Calculated properties

WC predicts that Y on the Ca site in Au1 Ca1 Sr2 (Cmcm, No. 63) (1 in 6) has a density of states N(E) averaged over approximately EF ± 0.4 eV of 1.043 states/eV per atom.
GGA-PBEsol gives the (110) surface of Y2CoAl (P4/mmm) (4.8 Å film) a density of states N(E) averaged over approximately EF ± 0.2 eV of 1.172 states/eV per atom and a maximum atom-resolved spin moment of 0.705 Bohr magnetons.
HSE predicts that a neutral Te monovacancy in Se1 Te1 W1 (Pmmn, No. 59) (24-atom cell) has a calculated largest energy gap near the Fermi level of 0.860 eV and a calculated occupied-unoccupied gap of 0.860 eV.
HSE predicts that Ti5In2 (C2/m) has a density of states N(E) averaged over approximately EF ± 0.4 eV of 0.650 states/eV per atom.